Compound & Space group & Theory & Remark & net magnetization [Bohr magnetons per atom] \\
\hline
Ti$_{2}$Pd$_{3}$Pt$_{3}$ & P6$_{3}$/mmc & DFT (r2SCAN) & - & 0.00 \\
Dy$_{2}$O$_{2}$(SO$_{4}$) & C2/c & DFT (r2SCAN) & 4f moments left out & 0.00 \\
SrZnSi2O6 & C2/c & DFT (r2SCAN) & - & 0.00 \\
Li$_{2}$CdS$_{2}$ & P-3m1 & DFT (r2SCAN) & - & 0.00 \\
CsLuMgS$_{3}$ & Cmcm & HSE06+D3 & - & 0.00 \\
CsCoRuAs$_{2}$ & I-4m2 & DFT (r2SCAN) & - & 0.00 \\
In$_{2}$Nb$_{3}$Br$_{9}$ & C2/m & r2SCAN+rVV10 & - & 0.00 \\
Ca$_{3}$C$_{3}$O & P4/mmm & DFT (r2SCAN) & - & 0.00 \\